DFT (r2SCAN) run on LiCoMnO4 [Imma] finished: stabilisation of the most favourable collinear or non-collinear magnetic structure with respect to FM = 3 meV per magnetic atom